Calculated properties

r2SCAN gives orthorhombic MgGa2SiN4 [Pmn2_1, orthorhombic] a density of 4.69 g/cm³, an energy above competing phases of 6 meV/atom and a cohesive energy of 4.91 eV/atom.

r2SCAN gives trigonal Cs2Li2As [P-3m1, trigonal] a width of the clear window above the lowest plasmon of 0.02 eV, a width of the hyperbolic range of photon energy of 0.32 eV, a chroma C* of 12, a lightness L* of 44, a redness a* of 10 and a yellowness b* of -6.

HSE06 gives orthorhombic magnesium metasilicate perovskite a calculated least direct gap of 8.04 eV. As measured, MgSiO3 (enstatite, Pbca) has a band gap of 8.8 eV (300 K, normal-incidence specular reflectance).

r2SCAN gives the (210) half-Heusler MnCoSb surface a surface energy of 1.50 J/m².

r2SCAN predicts that tetragonal Li5MgIn2 [P4_2/mcm, tetragonal] has a density of 3.17 g/cm³, a cohesive energy of 2.09 eV/atom and a states at Fermi level of 0.324 per eV per atom.

r2SCAN predicts that tetragonal Hg2SeS [P-4m2, tetragonal] has a formation energy of -0.23 eV per atom.

the Boltzmann equation for a metal (r2SCAN, scaled by Ziman's formula, with PBEsol's spin-orbit correction) gives hexagonal Pt2InBi [P-6m2, hexagonal] a phonon-limited resistivity at 77 K by Ziman's formula in r2SCAN, with any correction for spin-orbit coupling of 3.42 μΩ cm.

r2SCAN gives chalcopyrite-type zinc tin diphosphide a calculated band gap of 1.26 eV. In the lab, it shows a band gap of 1.66 eV (298 K, direct).

HSE06 predicts that orthorhombic Cu2SnTeSe2 [Cmc2_1, orthorhombic] has a calculated band gap of 0.49 eV.

r2SCAN gives tetragonal CdBeS2 [I-42d, tetragonal] a lattice thermal conductivity along a at 300 K by the Boltzmann equation in r2SCAN of 9.90 W/(m K), a lattice thermal conductivity along b at 300 K by the Boltzmann equation in r2SCAN of 9.90 W/(m K), a lattice thermal conductivity along c at 300 K by the Boltzmann equation in r2SCAN of 7.29 W/(m K), a free path beyond which half of the heat is carried at 300 K by the Boltzmann equation in r2SCAN of 209.2 nm, a mean lattice thermal conductivity with one isotope of each element at 300 K by the Boltzmann equation in r2SCAN of 9.30 W/(m K) and a share of the heat-carrying phonons' scattering that is by four-phonon collisions at 300 K by the Boltzmann equation in r2SCAN of 9.0 %.

r2SCAN, with independent particles predicts that orthorhombic CrAu5 [Cmmm, orthorhombic] has a film's extinction coefficient k at 365 nm of 2.38 and a film's refractive index n at 365 nm of 1.79.

r2SCAN gives monoclinic Ca8MnFe2N8 [C2/m, monoclinic] a magnetic moment of 0.05 μB per atom.